Computed values

r²SCAN+rVV10 gives a loss peak (mostly the Si-H stretch of SiH bonded to three Si) in the infrared difference spectrum (after less before, reacting groups only, field normal to the surface, 20 cm-1 line width) of the step Si-H* + B2H6 → Si-B2H5* + H2 on (2×1)-reconstructed Si(100) surface with each dimer atom capped by a single H (1.2 nm² cell) (remark: not checked against measurements; the product may have lower forms) a loss of infrared intensity per cell, expressed as that of a single line of equal height of 18 km/mol. r²SCAN+rVV10 predicts that a loss peak (mostly the symmetric N-H stretch of weakly hydrogen-bonded NH2 bonded to Si) in the infrared difference spectrum (after less before, reacting groups only, field normal to the surface, 20 cm-1 line width) of the step N-H* + SiMe3(NMe2) → N-SiMe3* + HNMe2 on amorphous Si₃N₄ with 4.3 NH₂/nm² and 4.3 NH/nm² (1.2 nm² cell) (remark: not checked against measurements; one small patch, and a learned potential made the glass; the product may have lower forms) has a loss of infrared intensity per cell, expressed as that of a single line of equal height of 2.2 km/mol.